Formula & Symmetry & Case & Theory & Remark & Result \\
\hline
rutile cell of 8 TiO₂ formula units with substitution of 2 In for Ti and 2 Cl for O & - & lowest arrangement found, stress-free, space group Imma, the ideal rutile cell's axes a ≤ b & r2SCAN+rVV10 & this method missed its lab check; undoped rutile TiO2 comes out much too soft & soft-mode frequency ωs in the a direction 71 cm-1; ω_soft (E ∥ b) 71 cm-1; soft TO mode frequency for E ∥ c 214 cm-1; relative contribution of the soft mode to the lattice dielectric constant along a 0.73; relative contribution of the soft mode to the lattice dielectric constant along b 0.73; c-axis soft-mode contribution normalized to the c-axis ionic dielectric constant 0.17 \\
amorphous Ga-Zn oxide (Ga:Zn = 1:2) & - & O atom (bonded to 1 Ga and 2 Zn at 1.92 to 1.94 Å), defect-free, quenched sample 2 & r²SCAN & such values missed their lab check; a learned potential made the glass & nuclear quadrupole coupling constant C_Q of ¹⁷O 5.04 MHz; η (EFG) 0.89 \\
polar orthorhombic (Pca21) HfO2 with La on 6.25% of the cation sites, compensating vacancies on 1.56% of the O sites and uncompensated vacancies on 3.12% of the O sites & - & stress-free, one quasi-random Hf30La2O61 cell & r2SCAN+rVV10 & - & mean atomic charge of La from Bader analysis 2.04 e; mean atomic charge of Hf from Bader analysis 2.65 e; mean atomic charge of O from Bader analysis -1.37 e \\
ZB indium monophosphide & - & In-site vacancy, net spin 1 μB at charge 0 and 2 μB at charge -1, in a metastable form at charge 0 & HSE & the same atoms are lower as another defect; may be a broken-symmetry spin state; the spin is unsure; such values missed their lab check & effective phonon energy at charge 0, 0/-1 configuration coordinate 11 meV; lattice relaxation energy in charge state -1, starting from the relaxed structure of charge state 0 0.34 eV; SHR in charge state -1, from the geometry of charge state 0 26; effective phonon energy at charge -1, 0/-1 configuration coordinate 12 meV; emission FWHM at 0 K for electron capture in charge state 0 0.11 eV \\
bare Si(100) p(2x2) slab with tilted dimers & - & one impact of a neutral 25 eV Cl atom, incident along the normal, aimed at a point 0.1 Å from the highest Si atom, on a line that passes 0.10 Å from Si at the top and 1.82 Å from Si 1.4 Å below the top, slab at 0 K & r²SCAN & not checked against measurements; one trajectory, not a mean & lasting energy change (of the relaxed slab holding the Cl and whatever left it, at rest, over the untouched slab and the free projectile) 3.67 eV \\
Bi1 Zr1 & No. 63 & r2SCAN structure, axes a < b < c & GGA-PBEsol & - & ρλ along the a axis at constant λ 31.2 ×10⁻¹⁶ Ω m²; ρλ along the b axis at constant λ 37.0 ×10⁻¹⁶ Ω m²; product of bulk resistivity and electron mean free path for current along c, with constant mean free path 24.8 ×10⁻¹⁶ Ω m²; resistivity times electron mean free path (same λ for all states, from the directional mean of the conductivity) 30.2 ×10⁻¹⁶ Ω m² \\
Si₂H₆ on Ir(111) with one fcc-hollow O per four surface Ir atoms in a (2×2) arrangement & - & coverage 0.98 per nm², reacted: split into SiOH (with O from the surface, on Ir), 4 × H (on Ir) and SiH (on Ir and O), 4 Si-H and 1 Si-Si bonds opened & r2SCAN+rVV10 & not checked against measurements & energy of reactive adsorption from the gas phase, negative for exothermic adsorption -7.27 eV \\
surface reaction cyclo[CH₂CH₂CH₂CH₂CH](ads) → cyclo[CH₂CH₂CH₂CHCH](ads) + H(ads) on MnP-type RhSi(011) (Si termination, b < a < c setting) & - & - & optB88-vdW//rev-vdW-DF2 & not checked against measurements & reaction energy relative to isolated adsorbed species, without coadsorbate interactions 0.47 eV \\
benzaldehyde adsorbed on amorphous SiO2 with 4.1 Si-CH3 per nm² & - & coverage 0.69 per nm², intact & RPBE-D3//r2SCAN+rVV10 & not checked against measurements; one small patch, and a learned potential made the glass; at best metastable, as a reacted form is lower in r2SCAN+rVV10 & adsorption energy (negative if bound) -0.62 eV \\
isolated neutral Re–Au atom pair & - & lowest electronic state found, the interaction energy over the bare nuclei's repulsion & scalar-relativistic r2SCAN & not checked against measurements; lacks spin-orbit coupling, which matters here & Coulomb screening function at an internuclear distance of 1.1 Å 0.00254; Coulomb screening function at an internuclear distance of 1.2 Å 0.00174; Coulomb screening function at an internuclear distance of 1.3 Å 0.00119; Coulomb screening function at an internuclear distance of 1.4 Å 0.000817; Coulomb screening function at an internuclear distance of 1.5 Å 0.000557; Coulomb screening function at an internuclear distance of 1.6 Å 0.000369 \\
acetic acid adsorbed on aminated monoclinic HfO2(001), with 3.8 bridging NH2 and 3.8 bridging OH per nm² & - & coverage 0.95 per nm², intact & HSE06-D3//r2SCAN+rVV10 & not checked against measurements; the surface is metastable, as it has a lower form; at best metastable, as a reacted form is lower in r2SCAN+rVV10; a bond of the surface opens & adsorption energy (negative if bound) -1.16 eV \\
reaction SiN(CH3)2* + H* → HN(CH3)2* + Si* on Si-terminated C54-TiSi2(111) & - & - & harmonic transition-state theory on r2SCAN+rVV10//rev-vdW-DF2 & the same calculation in rev-vdW-DF2 missed its lab check on barriers; the saddle is only one stage's, and another may be higher; DFT didn't follow the whole path & log10 of the forward reaction rate per site in s⁻¹ at unit coverages and 200 °C 0.8; log10 of the forward reaction rate per site in s⁻¹ at unit coverages and 300 °C 2.8; log10 of the forward reaction rate per site in s⁻¹ at unit coverages and 400 °C 4.3 \\
the reaction Mo(CH3C(O)CHC(CH2)O)(acac)* → Mo(acac)* + CH3C(O)CHC(CH2)O* on Mo(321) & - & acac: acetylacetonate & optB88-vdW//rev-vdW-DF2 & this method puts whole depositions too far uphill & reaction energy relative to isolated adsorbed species, without coadsorbate interactions -0.55 eV \\
the aqueous reaction H2O2 + Si(OH)(SiH3)3 → H2O + Si(OH)(SiH3)2(OSiH3) & - & undissociated molecules at 1 mol/L in pure water, no explicit solvent & PBE0-D3(BJ)/SMD//B3LYP-D4 & checked against only a few measurements & free-energy change ΔG from reactants to products at 25 °C -489.3 kJ/mol \\
am-In₂O₃ & - & O atom (bonded to 4 In; 3.50 Å from the defect) at interstitial H (charge +1; as a hydroxyl; nearest metals In at 2.6 Å, In at 2.7 Å, In at 2.8 Å, In at 2.9 Å and In at 3.1 Å) & r²SCAN & not checked against measurements; a learned potential made the glass; without the cell's charged background, about 0.2 eV higher per unit of positive charge; with the core hole its sign may differ & initial-state chemical shift of the O 1s binding energy from its mean in the defect-free film -0.02 eV; initial-state chemical shift of the O 1s XPS binding energy from the same atom's defect-free value 0.07 eV \\
Ir_3 on NH-terminated TiN(111), NH filling every site of the next N layer & - & - & r2SCAN+rVV10 & an idealized termination; this method missed its lab check; reactions weren't searched for, so a lower one may exist & energy of the configuration with broken surface bonds relative to the lowest-energy intact one -1.89 eV \\
the gas-phase ion-pair formation e⁻ + Mn(OH)(CO)3 → Mn(CO)3⁺ + OH⁻ + e⁻ & - & - & PBE0-D3(BJ)//ωB97X-D3(BJ) & not checked against measurements & thermochemical reaction threshold ΔE(0 K) 9.00 eV \\
Ge1 Si3 & No. 115 & Y on the Si site, an ordered alloy, on the 2g site with 2 Si + 2 Ge neighbours at a mean 2.38 Å & r²SCAN & may be far off, from a poor partition & Q_Bader(Y), q = +1 1.61 e; Q_Bader(Y), q = 0 1.59 e; Q_Bader(Y), q = -1 1.70 e \\
T-phase (P42/nmc) ZrO₂ (101) film with 5 layers of metal ions and vacuum on both sides & - & indexed on a 3.6 × 3.6 × 5.2 Å cell, with 2 H2O taken up on each face per 45 Å² cell & LDA on r2SCAN+rVV10 geometries & the same calculation in r2SCAN+rVV10 missed its lab check & surface energy (mean of both faces, relative to the crystal and free H2O at 0 K) 0.32 J m⁻²; ΔE per adsorbed H₂O with respect to the clean film (negative when adsorption is favored) -1.554 eV \\
(0001)-oriented β-Si₃N₄ with 6.0 NH₂ and 6.0 NH surface species per nm² & - & band of the bend of NH bonded to two Si (mixed with the Si-N stretch of NH2 bonded to Si; the 3rd highest in wavenumber of 3 such; one mode per cell) at the reacting site after the step N-H* + SiMe2(NMe2)2 → N-SiMe2(NMe2)* + HNMe2, 1.5 nm² cell & GGA-PBEsol & not checked against measurements; the product may have lower forms; rough, from few k-points & sum of the two in-plane components of the infrared intensity per cell 75 km/mol \\
gas-phase dissociation Si(OMe)3(OiPr) → Si(OMe)3 + OiPr & - & - & B2GP-PLYP-D3(BJ)//ωB97X-D3(BJ) & not checked against measurements & ΔE_diss(0 K) 5.42 eV \\
the (411) twin boundary in rutile TiO2 & - & - & HSE & not checked against measurements; may depend on the cell's size; a lower structure may exist; the boundary is a wide layer & GB energy 1.047 J m⁻² \\
the second transition state in the aqueous cleavage of the Si-O bond of Si(NH2)2(OH)-OSiH3 (a cluster model of silicon oxynitride) by H3PO4 & - & 3 further explicit waters, etchant at 1 mol/L, associative path; at this point: 2 H transfers & ωB97M-V/SMD//B3LYP-D4 & - & Si-O WBO (bond to leaving group) 0.68; IAO charge on the central Si atom 1.82 e; partial charge on the leaving oxygen from intrinsic atomic orbital analysis -1.02 e \\
zinc monoxide & No. 186 & Li_i at the I1 fault lying in the (0001) plane, charge +1 & r²SCAN & not checked against measurements & minimum segregation energy over sites in the planar fault, for the side of the polar fault on which the defect has the lower energy, negative if bound to the fault -0.240 eV \\